Calculated properties

DFT (r2SCAN) run on TiPtSi [Pnma] finished: formation enthalpy = -1.08 eV/atom
r²SCAN+rVV10 run on ordered Cd₀.₂Hg₀.₈Se₀.₂Te₀.₈ [Imm2] finished: formation enthalpy = -0.25 eV/atom
r²SCAN+D3(BJ) run on Ag4SeF2 [I4/mmm] finished: formation enthalpy = -0.56 eV/atom
DFT-LDA run on Ga₃Te₄ [C2/m] finished: formation enthalpy = -0.19 eV/atom
DFT (r2SCAN) run on Ca₃Au₂Hg₂Sb₄ [P-3m1] finished: formation enthalpy = -0.67 eV/atom
DFT (PBEsol) run on PbSnMgSe₃ [P2₁/m] finished: formation enthalpy = -0.65 eV/atom
DFT-LDA run on C₉H₁₁NO₃ [P1] (remark: doubtful: it includes the strain energy of another functional's geometry) finished: formation enthalpy = -0.39 eV/atom
vdW-DF3-opt1 run on NaCu₂VTe₄ [P-42m] (remark: doubtful: it includes the strain energy of another functional's geometry) finished: formation enthalpy = -0.23 eV/atom
DFT-LDA run on Sn₅Se₅S [Cm] finished: formation enthalpy = -0.45 eV/atom
hybrid DFT (HSE06) run on Fe₆Al₂PN [C2/m] (remark: doubtful) finished: formation enthalpy = 0.00 eV/atom
DFT (r2SCAN) run on CdHfO₃ [R-3] finished: formation enthalpy = -2.84 eV/atom
DFT (r2SCAN) run on Yb4P2O [I4/mmm] finished: formation enthalpy = -2.18 eV/atom
revTPSS run on ordered CsTe₀.₇₅Se₀.₂₅ [Pm] finished: formation enthalpy = -0.97 eV/atom
DFT (r2SCAN) run on Sn3SeTe2 [P-3m1] (remark: doubtful: it includes the strain energy of another functional's geometry) finished: formation enthalpy = -0.30 eV/atom
DFT (PBEsol) run on SnCdTeSe [P4/mmm] finished: formation enthalpy = -0.32 eV/atom
optPBE-vdW run on Mn₄FeGa [C2/m] (remark: doubtful: it includes the strain energy of another functional's geometry) finished: formation enthalpy = -0.03 eV/atom